DFT results

Crystal	Case	Method	Remark	¹⁷⁷Hf Fermi contact hyperfine interaction [MHz]	¹⁷⁷Hf anisotropic hyperfine parameter b (A∥ = a + 2b) [MHz]
monoclinic hafnium oxide	Sr_{Hf}–W_{Hf} pair, charge -2, spin 1, about C1 symmetry, nucleus: Hf with 7 O at 1.95 to 2.35 Å, 3.43 Å from the atom with the most spin	PBEsol on HSE06 geometries	hardly checked against measurements for such a metal; the isotropic part lacks core polarization	4.62	0.60